Simulation summary

A neutral S-on-Se antisite (S_Se) (site 2 of 2) in In₃Se₂S (space group No. 12) (cell size N_atoms = 36) was studied in r²SCAN+D3(BJ), where its mean outward shift of the defect site's first shell of neighbours equals -0.045 Å and its largest shift of a host atom equals 0.050 Å.

Within r2SCAN, a neutral Cu-on-Ta antisite (Cu_Ta) in Zn₅Cu₄Ta (space group No. 123) (cell size N_atoms = 40) is found to have a mean outward shift of the defect site's first shell of neighbours of -0.080 Å and a largest shift of a host atom of 0.159 Å.

Within r2SCAN, a neutral Zr-site vacancy (V_Zr) (6-fold site) in Zr₂N₂O (space group No. 12) (cell size N_atoms = 30) is found to have a mean outward shift of the defect site's first shell of neighbours of 0.131 Å and a largest shift of a host atom of 0.310 Å.

Within r²SCAN+D3(BJ), a neutral W-site vacancy (V_W) (next to 4 S and 2 Se) in WSSe (space group No. 51) (cell size N_atoms = 24) is found to have a mean outward shift of the defect site's first shell of neighbours of 0.020 Å and a largest shift of a host atom of 0.122 Å.

Within r2SCAN, a neutral Al-site vacancy (V_Al) in Al₂Pd₈Hf (space group No. 71) (cell size N_atoms = 33) is found to have a mean outward shift of the defect site's first shell of neighbours of -0.030 Å and a largest shift of a host atom of 0.096 Å.

A neutral Ir-on-Al antisite (9-fold site) in LaIr2Al3 (space group Cmcm) (24-atom cell) was studied in r2SCAN, where its mean outward shift of the defect site's first shell of neighbours equals -0.017 Å and its largest shift of a host atom equals 0.322 Å.

A neutral Nb-on-W antisite in Nb2VWC3 (space group R3m) (28-atom cell) was studied in r2SCAN, where its mean outward shift of the defect site's first shell of neighbours equals 0.027 Å and its largest shift of a host atom equals 0.041 Å.

Within r2SCAN, a neutral Ga-site vacancy (V_Ga) in GaBa₃O₅ (space group No. 140) (cell size N_atoms = 36) is found to have a mean outward shift of the defect site's first shell of neighbours of -0.528 Å and a largest shift of a host atom of 0.752 Å.

Within r2SCAN, a neutral Ge-on-Ga antisite (Ge_Ga) in Ga₃RuY₃Ge₂ (space group No. 157) (cell size N_atoms = 27) is found to have a mean outward shift of the defect site's first shell of neighbours of 0.010 Å and a largest shift of a host atom of 0.062 Å.

Within r2SCAN, a neutral Pd-on-Fe antisite (Pd_Fe) (site 1 of 4) in PdFe₁₅ (space group No. 221) (cell size N_atoms = 32) is found to have a mean outward shift of the defect site's first shell of neighbours of 0.054 Å and a largest shift of a host atom of 0.054 Å.

A neutral Ti-site vacancy (V_Ti) in Mo₄TaTi (space group No. 65) (cell size N_atoms = 36) was studied in r2SCAN, where its mean outward shift of the defect site's first shell of neighbours equals -0.031 Å and its largest shift of a host atom equals 0.044 Å.

A neutral B-on-Rh antisite (site 3 of 4) in Rh4Cu2B3 (space group Amm2) (36-atom cell) was studied in r2SCAN, where its mean outward shift of the defect site's first shell of neighbours equals -0.128 Å and its largest shift of a host atom equals 0.603 Å.

Within r2SCAN, a neutral Ga-on-Al antisite (Ga_Al) (site 1 of 2) in AlGaSb₂ (space group No. 21) (cell size N_atoms = 24) is found to have a mean outward shift of the defect site's first shell of neighbours of -0.009 Å and a largest shift of a host atom of 0.010 Å.

Within PBEsol, a neutral P-site vacancy (V_P) in skutterudite Ru₄TbP₁₂ (cell size N_atoms = 34) is found to have a mean outward shift of the defect site's first shell of neighbours of 0.062 Å and a largest shift of a host atom of 0.275 Å.

A neutral Pt-on-Si antisite (Pt_Si) (site 2 of 3) in Pt₃RuCa₂Si₄ (space group No. 115) (cell size N_atoms = 30) was studied in r2SCAN, where its mean outward shift of the defect site's first shell of neighbours equals 0.204 Å and its largest shift of a host atom equals 0.213 Å.

A neutral O-site vacancy (V_O) (next to 1 Sb and 2 Y) in BiY₂SbO₈ (space group No. 65) (cell size N_atoms = 24) was studied in PBEsol, where its mean outward shift of the defect site's first shell of neighbours equals 0.110 Å and its largest shift of a host atom equals 0.657 Å.